## LiNi2Sn in Fm-3m, +1% biaxial strain in the (110) plane
r²SCAN results
density of states N(E) averaged over approximately E$_F$ ± 0.2 eV: 0.607 states/eV per atom
average Fermi velocity: 5.380 10⁵ m/s
E$_{strained}$ − E$_{unstrained}$: 1.747 meV/atom
avg. in-plane stress (+ = tension): 2.065 GPa

## GeMgN$_4$Pb$_2$ in #5
GGA-PBEsol results
lattice parameter a: 7.294 angstrom
unit-cell edge length b: 9.091 angstrom
unit-cell parameter c: 5.170 angstrom
density ρ: 7.748 g/cc
mean NN distance: 2.025 angstrom

## GaAlN2 in Pmc21, -3% uniaxial strain along [010], other dimensions held
r²SCAN results
ε(0): 8.6

## CaF$_4$Mg in #123
r²SCAN results
remark: doubtful: the cell is unstable against strain in DFT
elastic stiffness constant C$_{11}$: 158.6 GPa
elastic stiffness constant C$_{12}$: 98.58 GPa
elastic stiffness constant C$_{13}$: 47.88 GPa
elastic stiffness constant C$_{33}$: 233.5 GPa
elastic stiffness constant C$_{44}$: -76.13 GPa